DFT results

Crystal & Case & Theory & Remark & ¹⁷O C_Q [MHz] & Quadrupolar asymmetry \\
\hline
amorphous InGaZnO4 & O atom (bonded to 2 Ga and 2 Zn; 2.44 Å from the defect) at interstitial H (charge -1; as H on metal; nearest metals Zn at 1.7 Å, Ga at 1.8 Å, Zn at 2.7 Å, Ga at 2.9 Å and Zn at 3.0 Å) & DFT-r2SCAN & such values missed their lab check; a learned potential made the glass; usually not the lowest form at this charge; the sign means little, as η is near 1 & -2.73 & 0.93 \\